DFT results

* GaSb-I, point defect Si_{i}: DD-RSH-CAM closest silicon–gallium distance, charge state +2 2.74 Å, closest silicon–gallium distance, charge state 0 2.52 Å, closest silicon–gallium distance, charge state -1 2.35 Å
* wurtzite GaN (space group P6_3mc), point defect Si_{N}: DD-RSH-CAM closest silicon–gallium distance, charge state 0 2.22 Å, off-centre displacement of the Si atom at charge 0 0.09 Å, closest silicon–gallium distance, charge state -1 2.18 Å, off-centre displacement of the Si atom at charge -1 0.05 Å